crystal; space group; system; functional; remark; result
AgCuHgGeS4; I-4; Hg on Ag's site; HSE06; -; "(1+/0) level relative to the valence band maximum 1.04 eV; (1+/0) level's depth below the conduction band minimum 0.00 eV"
Cd3Te2Se; Cc; Er on Cd's site, site 4a at 0 0.08 0, in the growth that favours it most; r2SCAN+rVV10 with HSE06 band edges; -; "energy of formation for net charge +1 with the electron chemical potential at the VBM 0.29 eV; energy of formation for net charge 0 with the electron chemical potential at the VBM 1.75 eV"
Ag2InBS4; I-4; Sn_In, in the growth environment that most promotes this defect; r2SCAN with HSE06 band edges; further charges may be stable; "energy of formation for net charge +1 with the electron chemical potential at the VBM -0.52 eV; energy of formation for net charge 0 with the electron chemical potential at the VBM 0.97 eV; energy of formation for net charge -1 with the electron chemical potential at the VBM 2.42 eV"
sinoite (Si2N2O); -; F_O–P_Si center; HSE06; -; "binding energy of the complex (Fermi energy at the valence band edge, positive if bound) -1.30 eV; binding energy of the complex (Fermi energy at mid-gap, positive if bound) 1.02 eV"